DFT results

scheelite-type lithium ytterbium fluoride / HSE06 / computed smallest direct gap: 6.70 eV
K2GaAs2 in P21/c, #14 / r2SCAN+rVV10 / computed smallest direct gap: 1.52 eV
ZnSO4 in F-43m / GW (G0W0@r2SCAN) / computed smallest direct gap: 8.74 eV / spectral weight of the quasiparticle peak at the VBM: 0.81 / quasiparticle weight at the conduction band minimum: 0.88 / computed SOC-corrected band gap: 8.74 eV / computed Eg^dir (with SOC): 8.74 eV
TlNdMo2O8 in P4/nnc, #126 / HSE06 (remark: 4f levels left out) / computed smallest direct gap: 4.62 eV / computed SOC-corrected band gap: 4.55 eV / computed Eg^dir (with SOC): 4.57 eV